First-principles data

Within r2SCAN ΔSCF on r2SCAN+rVV10 geometries, a Mo atom (in Cl4Mo; bonded to 4 Cl, and to 2 O of the surface) of the adsorbed product of the step O-H* + MoCl5 → O-MoCl4* + HCl on HfO2(-111) (monoclinic, hydroxylated, 2.3 terminal OH nm⁻² + 2.3 bridging OH nm⁻²) (coverage 0.76 per nm²) (remark: not checked against measurements; the product may have lower forms; about the mean of a spin-split line; functionals disagree widely; less sure for a transition metal in a compound) is found to have a core-level Mo 3d5/2 binding-energy shift (relative to Mo bonded to 6 C in gaseous hexacarbonylmolybdenum) of 1.89 eV, an initial-state part of the Mo 3d5/2 shift (relative to Mo bonded to 6 C in gaseous hexacarbonylmolybdenum) of 2.78 eV and a final-state (screening) part of the Mo 3d5/2 shift (relative to Mo bonded to 6 C in gaseous hexacarbonylmolybdenum) of -0.89 eV.
C trapped at a vacancy of N in ZrN (Fm-3m) (C next to 6 Zr) was studied in r2SCAN (remark: not checked against measurements), where its ZPE-uncorrected E_bind(C_i–vacancy) with attraction taken as positive equals 6.02 eV and its interstitial C–vacancy binding energy including zero-point energy (positive = attractive) equals 6.02 eV.
Within RPBE//rev-vdW-DF2, the reaction Sc(Me-amd)3(g) + 3 [Al(CH3)2Cl]2(g) → Al3Sc(s) + 3 Al(CH3)Cl2(g) + 3 CH3CHNCH3(g) + 9/2 C2H4(g) + 3 HCN(g) + 6 H2(g) (Me-amd: N,N'-dimethylacetamidinate) (remark: this method missed its lab check, putting depositions too far uphill) is found to have a reaction energy (electronic) of 14.33 eV, a reaction free energy at 200 °C with each gas at 1 bar of 2.69 eV, a reaction free energy at 300 °C with each gas at 1 bar of 0.62 eV and a reaction free energy at 400 °C with each gas at 1 bar of -1.44 eV.
Within PBEsol on r2SCAN geometries, In migration by the interstitial mechanism in WSi2 (I4/mmm) (remark: not checked against measurements; a lower, disordered structure isn't counted) is found to have an activation energy for migration within the (001) plane of 1.91 eV and an upper bound on the 3D migration barrier of 3.69 eV.
the gas-phase reaction CdH2 → Cd + H2 was studied in ωB97M-V (remark: not checked against measurements; spin-contaminated), where its one-step enthalpy of the transition state relative to the reactants at 298 K equals 312.7 kJ mol⁻¹, its one-step activation free energy at 298 K and 1 bar equals 306 kJ mol⁻¹, its one-step activation free energy at 500 K and 1 bar equals 301 kJ mol⁻¹, its one-step activation free energy at 700 K and 1 bar equals 296 kJ mol⁻¹ and its entropy of activation at 298 K and 1 bar (one step) equals 24 J/(mol K).
Within ωB97M-V//ωB97X-D3(BJ), the gas-phase dissociative ionization e⁻ + GaMe2(O2CH) → GaMe(O2CH)⁺ + CH3 + 2 e⁻ (remark: not checked against measurements) is found to have a minimum energy thermochemically required for the reaction at 0 K of 10.00 eV.
Within r2SCAN (VASP), iridium on an aluminum site at a coherent twin boundary (CTB) on (111) in aluminum (Fm-3m, No. 225) (relative to its site in the bulk) (remark: not checked against measurements) is found to have an E_seg (hexagonal stacking, 0.0 Å from the fault midplane) of 0.002 eV, a site energy ΔE in a cubic (ABC) stacking environment, 2.3 Å from the central plane of the planar defect of 0.185 eV, a site energy ΔE in a cubic (ABC) stacking environment, 4.6 Å from the central plane of the planar defect of -0.026 eV and a site energy ΔE in a cubic (ABC) stacking environment, 6.9 Å from the central plane of the planar defect of 0.016 eV.
Within r2SCAN+rVV10//rev-vdW-DF2, the dissociation of CHNH2* into CHNH* and H* on the Si-terminated TiSi(210) surface (lattice parameters b < c < a) (remark: the same calculation in rev-vdW-DF2 missed its lab check) is found to have an energy barrier for the surface reaction from the adsorbed initial state of 1.36 eV.
polar orthorhombic (Pca21) ZrO2 with Gd on 6.25% of the cation sites, Ti on 3.12% of the cation sites and compensating vacancies on 1.56% of the O sites (stress-free, one quasi-random Zr29Gd2TiO63 cell) was studied in r2SCAN+rVV10, where its effective CN of O equals 3.3 and its d_mean(O), bond length equals 2.143 Å.
Within r2SCAN, a Zn atom (bonded to 3 O; 2.56 Å from the defect) at an O vacancy (charge +2; the missing O was bonded to 2 In and 1 Zn; nearest metals In at 2.5 Å, Zn at 2.6 Å, In at 2.7 Å, Ga at 3.3 Å and Ga at 3.6 Å) in low-density a-InGaZnO4 (ρ = 4.75 g/cm³) (remark: such values missed their lab check; a learned potential made the glass; the structure isn't a minimum in HSE06; includes a lasting rearrangement of the glass) is found to have a ⁶⁷Zn quadrupolar coupling constant C_Q of -52.2 MHz and an asymmetry ηQ of the quadrupole coupling tensor of 0.80.
Within r2SCAN, an In atom (bonded to 6 O; 3.96 Å from the defect) at an O vacancy holding one H (charge +1; as H on metal; the missing O was bonded to 4 In and 1 Zn; nearest metals Zn at 1.9 Å, In at 2.4 Å, In at 2.6 Å, In at 2.8 Å and In at 2.8 Å) in amorphous In-Zn oxide (In:Zn = 5:1) (remark: such values missed their lab check, which had only other elements; a learned potential made the glass) is found to have a quadrupole coupling constant C_Q of ¹¹⁵In of -179 MHz and an asymmetry ηQ of the quadrupole coupling tensor of 0.19.
Within HSE06 (relaxed in HSE06), V_O in amorphous In-Ga-Zn-O (In:Ga:Zn = 1:3:6 at. ratio) (mean over sites, Fermi level at the conduction band minimum, against ½O2) (remark: a learned potential made the glass; not checked against measurements) is found to have an E_form, charge state +2 of 3.92 eV.
the gas-phase ligand exchange Ir(acac)(cod) + Si2H6 → IrH(cod) + CH3C(O)CHC(CH3)OSiH2SiH3 (acac: acetylacetonate, cod: 1,5-cyclooctadiene) was studied in PBE0-D3(BJ)//ωB97X-D3(BJ) (remark: not checked against measurements), where its enthalpy change of the reaction at 298 K equals 161.8 kJ mol⁻¹.
A Ga atom (bonded to 4 O; 3.60 Å from the defect) at an O vacancy (charge 0; the missing O was bonded to 3 Ga; nearest metals Ga at 1.5 Å, Ga at 1.6 Å, Ga at 2.5 Å, Ga at 3.3 Å and Ga at 3.3 Å) in glassy Ga2O3 was studied in HSE06 on r2SCAN geometries (remark: such values missed their lab check; a learned potential made the glass), where its nuclear quadrupole coupling constant C_Q of ⁷¹Ga equals -22.8 MHz.
Within optB88-vdW//rev-vdW-DF2, the reaction Ru(acac)* → Ru* + acac* on Ru/Si-terminated CsCl-type RuSi(110) (acac: acetylacetonate) (remark: this method puts whole depositions too far uphill) is found to have a reaction energy with each species adsorbed separately of 0.72 eV.
the gas-phase reaction AlMe2(OMe) → AlMe(OMe) + Me was studied in PBE0-D3(BJ), where its reactant Al-C distance to the leaving group equals 1.952 Å, its Wiberg-Mayer bond order to the leaving group (total) equals 0.81, its relaxed force constant of the dissociating bond equals 229 N/m, its Bader fragment charge of the leaving ligand before dissociation equals -0.76 e and its electronic dissociation energy to frozen fragments equals 384 kJ mol⁻¹.
the second transition state in the aqueous cleavage of the Si-Si bond of Si(OH)3-SiH3 (a cluster model of silicon) by OH⁻ with N(CH3)4⁺ (3 further explicit waters, etchant at 1 mol/L, its parts already together, associative path; at this point: Si-Si breaks) was studied in ωB97M-V/SMD//B3LYP-D4, where its WBI(Si–Si_leaving) equals 0.41, its IAO atomic charge at the Si centre equals 1.77 e and its IAO partial charge of the leaving silicon atom equals -0.16 e.
Within r2SCAN+rVV10, the reaction Si2H6(g) → Si2H5* + H* (dissociative adsorption) at two neighbouring rebonded atoms at a step's foot (bare Si and bare Si) on clean Si(001)-2×1 with rebonded SB steps (4.73 nm² cell) (remark: this method missed its lab check on barriers; a structure isn't fully relaxed; the steps were kept buckled, though a level form with spins is lower in some methods) is found to have a ΔE‡_rev of 2.03 eV.
A surface Al atom (bonded to 6 Ni and 2 Al, and to N of the adsorbate; 0.6 Å above the adsorbate-free surface's top heavy atom) beside intact adsorbed HfCp(NMe2)3 on clean NiAl(110) surface (coverage 1.08 per nm²) was studied in PBEsol ΔSCF on r2SCAN+rVV10 geometries (remark: its lab check passed, but had no case like this), where its aluminum 2p3/2 core-electron binding energy shift (ΔCEBE) from the same level in the substrate equals 0.31 eV.
Within RPBE on rescaled r2SCAN geometries, an extra N atom in amorphous Ta2N (in one cell, at the most stable site, with nearby atoms Ta 2.14, Ta 2.14, Ta 2.15, Ta 2.19, Ta 2.20, Ta 2.48 Å away, without zero-point energy) (remark: not checked against measurements; a learned potential made the glass) is found to have a dissolution energy per atom from gaseous N2 at the most stable site of -1.64 eV.
Within PBEsol ΔSCF on r2SCAN+rVV10 geometries, an Al atom (bonded to 3 C, and to 2 Ru and Al of the surface) of intact adsorbed AlMe3 on bare RuAl(110) (coverage 1.00 per nm²) (remark: its lab check passed, but had no case like this; its calibration, in a metal, may not carry over) is found to have a binding energy of the Al 2p3/2 photoemission line (zero at the Fermi level, calibrated using one measured line) of 72.72 eV.
Within optB88-vdW//rev-vdW-DF2, RuO(CH2CHCHCH2)/Ru(0001) (remark: the same calculation in rev-vdW-DF2 missed its lab check) is found to have a formation energy referenced to solid Ru and gas-phase CH4, H2O and H2 of 3.34 eV.
the lutetium iridium silicide Lu2Ir3Si5 (Ibam, No. 72) (r2SCAN structure, axes c < a < b) was studied in r2SCAN+SOC + Boltzmann transport with a constant mean free path (remark: the same calculation in r2SCAN missed its lab check), where its apparent carrier concentration from the magnitude of the mean Hall coefficient at 295 K equals 1.04 ×10²² cm⁻³ and its Hall mobility μH at 295 K per nanometer of mean free path equals 1.69 cm²/Vs.
Within RPBE, O at the Σ5 symmetric tilt grain boundary on the (310) plane with [001] tilt axis in fcc Ir (one solute atom per 0.94 nm²) (remark: only its sign in r2SCAN was checked against measurements) is found to have a solute-induced change in the work of separation per solute atom in the Rice-Wang model, solute staying where cleavage leaves it (negative = embrittling) of -2.17 eV.
Within r2SCAN molecular dynamics, one impact of a neutral 25 eV Cl atom on rearranged form of amorphous SiO2 with F (incident along the normal, on a line that passes 0.56 Å from F 1.4 Å below the top and 0.92 Å from Si 2.3 Å below the top, slab at 0 K) (remark: one trajectory, not a mean; a learned potential made the glass) is found to have a smallest projectile–F internuclear distance during the collision of 1.42 Å, a smallest projectile–O internuclear distance during the collision of 2.26 Å, a smallest projectile–Si internuclear distance during the collision of 1.77 Å, a highest recoil energy among the slab's oxygen atoms of 11.50 eV, a highest recoil energy among the slab's silicon atoms of 1.35 eV and a highest recoil energy among the slab's fluorine atoms of 15.01 eV.
Within rev-vdW-DF2, SiCl4 adsorbed on the bare (110) facet of W (coverage 0.88 per nm², intact) (remark: the same calculation in r2SCAN+rVV10 missed its lab check; at best metastable, as a reacted form is lower in r2SCAN+rVV10) is found to have a binding energy to the surface (negative if bound) of -0.59 eV.
Sc replacing Al at the 180° (21-30) DW in wurtzite-phase AlN (an IDB* with a kink every 2½ cells, whose step moves those kinks, at +4% biaxial strain across the polar axis, charge 0, one defect per 83 Å² of wall) was studied in r2SCAN+rVV10 (remark: not checked against measurements), where its domain-wall step barrier through the defect, easier direction equals 0.507 eV, its harder-direction activation barrier for a domain-wall step across the defect equals 0.513 eV, its overall activation energy for the domain wall to cross the defect, easier direction equals 0.821 eV, its overall migration barrier of the domain wall past the defect in the harder direction equals 0.867 eV and its Eb of the pristine domain wall (same wall area) equals 0.665 eV.
S on O's site in MgO (Fm-3m) (charge 0, atom: O with 6 Mg at 1.97 to 2.13 Å, 4.2 Å from the defect) was studied in r2SCAN, where its ground-state q_Bader(O) equals -1.67 e and its shift in the QTAIM atomic charge of O from its value in the defect-free crystal equals 0.00 e.
the dissociative attachment process e + HfI3 → I⁻ + HfI2 in the gas phase was studied in PBE0-D3(BJ)//ωB97X-D3(BJ) (remark: not checked against measurements), where its minimum energy thermochemically required for the reaction at 0 K equals 0.81 eV.
Within PBEsol, rutile-phase TiO2 containing 1 Mg in place of Ti and 1 vacant O site per 8 formula units (lowest arrangement found, (001) film at -2% biaxial strain, space group Cm, the ideal rutile cell's axes a ≤ b) (remark: not checked against measurements) is found to have a lattice parameter along the a axis of 4.518 Å, a length of lattice vector b of 4.518 Å, a c-axis lattice constant of 3.016 Å, a V_cell/Z of 30.77 Å³ and a maximum deviation of the cell angles from 90° of 1.6 degrees.
gaseous GeMe3(Me-amd) (name: (N,N'-dimethylacetamidinato)trimethylgermane) was studied in ωB97M-V//ωB97X-D3(BJ), where its N 2p component of the MO emptied upon vertical ionization equals 82 %, its H 1s component of the MO emptied upon vertical ionization equals 10 %, its C 2p component of the MO emptied upon vertical ionization equals 6 % and its root-mean-square (RMS) radius of the orbital from which the electron is removed in vertical ionization equals 1.9 Å.
Within RPBE ΔSCF on r2SCAN+rVV10 geometries, a surface Rh atom (bonded to 9 Rh, and to S of the adsorbate; 0.1 Å above the adsorbate-free surface's top heavy atom) beside intact adsorbed SOCl2 on clean Rh(111) (coverage 1.01 per nm²) (remark: at best metastable, as a reacted form is lower) is found to have a binding energy of the Rh 3d5/2 photoemission line (zero at the Fermi level, calibrated using one measured line) of 307.27 eV and a rhodium 3d5/2 core-electron binding energy shift (ΔCEBE) from the same level in the substrate of 0.05 eV.